Within r2SCAN on HSE06 geometries, a V_N-Si_B pair in h-BN (P6₃/mmc) (at the measured lattice, charge -1, spin 1/2, about C2 symmetry, nucleus: B with 3 N at 1.42 to 1.44 Å, 2.68 Å from the atom with the most spin, mean of 2 alike) is found to have a CQ(¹¹B) of 3.78 MHz and a Voronoi atomic spin population ρ of 0.014 electrons.